Computed values

We ran r²SCAN+rVV10 on a polar o-phase (Pca21) HfO2 (011) film with 8 layers of metal ions and vacuum on both sides (P along [001], double-sided H2O adsorption (3 per face) with 1 H⁺ removed at P+ and re-adsorbed at P−, all per 37 Å² cell) (remark: not checked against measurements) and found that its mean bond length of O bound to 3 cations (at the polarization's positive face) is 2.10 Å, its mean Bader charge of O bound to 3 cations (at the polarization's positive face) is -1.31 e, its mean bond length of OH bound to 1 cation (at the polarization's positive face) is 2.06 Å, its mean Bader charge of OH bound to 1 cation (at the polarization's positive face) is -0.68 e, its mean bond length of OH bound to 2 cations (at the polarization's positive face) is 2.15 Å and its mean Bader charge of OH bound to 2 cations (at the polarization's positive face) is -0.69 e.
We ran r²SCAN+rVV10 on a free-standing (112) film of 8 cation layers cut from tetragonal (P42/nmc) Hf0.5Zr0.5O2 (indexed on a 3.6 × 3.6 × 5.2 Å cell, Hf and Zr in alternate planes, with 1 H2O taken up on each face per 37 Å² cell) (remark: not checked against measurements; it may have no barrier to the lower form; sensitive to the arrangement of H; only metastable) and found that its mean bond length of O bound to 3 cations (at the face with the higher vacuum level) is 2.09 Å, its mean Bader charge of O bound to 3 cations (at the face with the higher vacuum level) is -1.31 e, its mean bond length of OH bound to 1 cation (at the face with the higher vacuum level) is 1.96 Å and its mean Bader charge of OH bound to 1 cation (at the face with the higher vacuum level) is -0.63 e.
We ran r²SCAN+rVV10 on a polar o-phase (Pca21) ZrO2 (101) film with 6 layers of metal ions and vacuum on both sides (P along [001], double-sided H2O adsorption (3 per face) with 1 H⁺ removed at P+ and re-adsorbed at P−, all per 37 Å² cell) (remark: not checked against measurements) and found that its mean bond length of O bound to 3 cations (at the polarization's negative face) is 2.12 Å, its mean Bader charge of O bound to 3 cations (at the polarization's negative face) is -1.31 e, its mean bond length of OH bound to 1 cation (at the polarization's negative face) is 2.15 Å, its mean Bader charge of OH bound to 1 cation (at the polarization's negative face) is -0.71 e, its mean bond length of OH bound to 2 cations (at the polarization's negative face) is 2.24 Å and its mean Bader charge of OH bound to 2 cations (at the polarization's negative face) is -0.71 e.